* Al2Ga4P3As3 (No. 6), neutral Al on the As site (site 1 of 3), 24-atom cell: DFT (r2SCAN) (remark: doubtful) total magnetization of the cell 0.228 μB, largest atomic spin magnetic moment 0.040 μB
* BiAlMg2O6 (No. 146), neutral vacant Bi site, 40-atom cell: DFT (r2SCAN) total magnetization of the cell 5 μB, largest atomic spin magnetic moment 0.705 μB
* Ni2Mn3O8 (C2/m), Fe substituting for Ni, 1 in 8: N12 (remark: doubtful: the moment doesn't fit the electron count, so bands are partly filled on this k-mesh) total magnetization of the cell 17.77 μB, largest atomic spin magnetic moment 3.387 μB
* HfSe3 (No. 11), Co substituting for Se (site 1 of 3), 1 in 24: BEEF-vdW (remark: doubtful: the moment doesn't fit the electron count, so bands are partly filled on this k-mesh) total magnetization of the cell 0.517 μB, largest atomic spin magnetic moment 0.507 μB
* I (P2/c), neutral I interstitial, 32-atom cell: rVV10 (remark: doubtful: the moment doesn't fit the electron count, so bands are partly filled on this k-mesh) total magnetization of the cell 0.582 μB, largest atomic spin magnetic moment 0.067 μB
* ordered CdS0.5Se0.5 (No. 6), Cu substituting for Cd (site 1 of 6), 1 in 12: r2SCAN+D3(BJ)-ATM (remark: doubtful: the moment doesn't fit the electron count, so bands are partly filled on this k-mesh) total magnetization of the cell 0.827 μB, largest atomic spin magnetic moment 0.292 μB
* La3SiN3O2 (No. 42), P substituting for O (14-fold site), 1 in 8: DFT (r2SCAN) total magnetization of the cell 1 μB, largest atomic spin magnetic moment 0.109 μB
* SnZnGe2O7 (No. 5), Al substituting for Sn, 1 in 4: BEEF-vdW total magnetization of the cell 0.998 μB, largest atomic spin magnetic moment 0.104 μB
* AgCeAs2 (No. 129), neutral vacant Ce site, 32-atom cell: DFT (r2SCAN) (remark: doubtful) total magnetization of the cell 1.252 μB
* Ga7AlAs8 (Cm), neutral As vacancy (site 8 of 8), 48-atom cell: DFT (r2SCAN) (remark: doubtful: the moment doesn't fit the electron count, so bands are partly filled on this k-mesh) total magnetization of the cell 0.874 μB, largest atomic spin magnetic moment 0.116 μB
* InSb, Gd substituting for In, 25% Gd: DFT (r2SCAN) total magnetization of the cell 7 μB, largest atomic spin magnetic moment 7.116 μB
* wolframite-type WMgO4, Co substituting for W, 25% Co: PBEsol+U total magnetization of the cell 3 μB, largest atomic spin magnetic moment 1.322 μB